Computed values

formula & symmetry & theory & remark & formation energy per atom [eV/atom] \\
\hline
Cu2MnGeSe3Te & Cm & PET-OMat-S (machine-learned potential) & - & -0.25 \\
LiFeBr4 & I-4, No. 82 & AM05 & - & -0.85 \\
Ca2SnS4 & Pbam & GGA-PBEsol & - & -1.45 \\
NaIr2 & Fd-3m, No. 227 & MS-PBEl & - & 0.40 \\
TiAg3 & P63/mmc, No. 194 & AM05 & - & 0.11 \\
CdHg3Se4 & P-43m, No. 215 & GGA-PBEsol & - & -0.29 \\
Sr2BaPbTe4 & P2/m, No. 10 & r²SCAN+rVV10 & doubtful: it includes the strain energy of another functional's geometry & -1.64 \\
PtRhCuAl & P42/mmc, No. 131 & GGA-PBEsol & - & -0.62 \\
W2Mo2GeSi7 & P4mm, No. 99 & PET-MAD-S 1.6 (machine-learned potential) & - & -0.33 \\
Li2CdGeBr6 & R3, No. 146 & r²SCAN & - & -1.26 \\
Hf4AlN2Te & P-6m2, No. 187 & LAK & - & -0.96 \\
Mn3FeRu2Ni3Ga3 & Imm2, No. 44 & r²SCAN+rVV10 & - & -0.31 \\